Simulation summary

When C on O's site in monoclinic ZrO2 in P21/c (on the O site with 3 Zr neighbours at a mean 2.09 Å, net spin 2 μB at charge +2 and 1 μB at charge +1, in a metastable form at charge +1) is calculated with DFT (r2SCAN) (remark: one charge is never the lowest (negative U); the spin is unsure; such values missed their lab check), the photoluminescence linewidth at 0 K for recombination of a conduction-band electron with the defect in charge state +2 is 0.51 eV.
When an I atom (bonded to Ti of the surface) of reacted SiH2I2 (split into FH2ISi (with F from the slab, with no bond to the surface) and I (on Ti)) on fluorinated (101) surface of anatase TiO2 carrying 5.2 terminal (singly bonded) and 5.2 bridging F per nm² (adsorption density 0.86 nm⁻²) is calculated with r²SCAN ΔSCF on r²SCAN+rVV10 geometries (remark: not checked against measurements; other products may be lower), the I 3d5/2 binding energy shift relative to I bonded to Si in gas-phase SiH2I2 is -0.99 eV, the I 3d5/2 BE shift, initial-state part (reference: I bonded to Si in gas-phase SiH2I2) is 0.89 eV and the electronic relaxation part of the iodine 3d5/2 XPS shift, referenced to I attached to Si in SiH2I2 vapour is -1.88 eV.
We ran r²SCAN+rVV10 on the reaction O-Mn(EtCp)* + NH3 → O-Mn(NH2)* + EtCpH (co-reactant's ligand exchange; following O-H* + Mn(EtCp)2 → O-Mn(EtCp)* + EtCpH; the grafted Mn is bonded to one O and one OH of the surface) on OH-terminated α-cristobalite SiO2(101), 4.9 single SiOH/nm² (1.63 nm² supercell) (remark: not checked against measurements) and found that its adsorption energy of the reactant before it reacts (negative values mean binding) is -0.95 eV and its best-site reaction energy including product desorption, from separated reactants to separated products (best of the sites found) is 0.65 eV.
We ran DFT (r2SCAN) on AlAs in F-43m (in hydrostatic tension) and found that its Al-As bond length (most elongated bond) at an average linear strain of 0% is 2.457 Å, its Al-As bond length (most elongated bond) at an average linear strain of 0.8% is 2.477 Å, its Al-As bond length (most elongated bond) at an average linear strain of 2% is 2.507 Å, its Al-As bond length (most elongated bond) at an average linear strain of 4% is 2.556 Å, its Al-As bond length (most elongated bond) at an average linear strain of 6% is 2.605 Å and its Al-As bond length (most elongated bond) at an average linear strain of 8% is 2.654 Å.
We ran RPBE//rev-vdW-DF2 on atomic nitrogen adsorbed as a layer on Si/Ti-terminated Ti5Si3(0001) (supercell area of 1.44 nm²) (remark: not checked against measurements; the surface itself rearranges; the program warned about an electronic state) and found that its integral formation energy per adsorbate at 6.3 nm⁻², referred to gaseous N2 is -1.81 eV, its integral formation energy per adsorbate at 9.0 nm⁻², referred to gaseous N2 is -1.45 eV and its integral formation energy per adsorbate at 12.5 nm⁻², referred to gaseous N2 is -1.21 eV.
When N at a vacancy trap on the Si sublattice of TiSi2 in Cmcm (most stable of the nonequivalent Si vacancy sites, N with 3 Si and 2 Ti neighbors) is calculated with r²SCAN+rVV10 on rescaled r²SCAN geometries (remark: not checked against measurements), the binding energy of interstitial nitrogen to the vacancy excluding ZPE (positive for attraction) is 0.59 eV and the Eb(N–vacancy) for interstitial N (positive = bound, incl. r²SCAN ZPE) is 0.60 eV.
We ran rev-vdW-DF2 on CH3CH2O adsorbed on the Mo(110) surface precovered with 2.9 × 10^14 (CH3)3CN/cm² (supercell area of 1.75 nm²) and found that its q_Bader(ads) is -0.64 e, its ΔΦ_ads is -0.19 eV and its harmonic ν_max of the adsorbate is 3019 cm^-1.
When a Sr_Al center in Al2SbAs in P-4m2 (atomically ordered alloy) is calculated with r²SCAN+rVV10 with HSE06 band edges (remark: this method missed its lab check on levels), the zero-phonon line for electron capture in charge state 0 is 0.82 eV.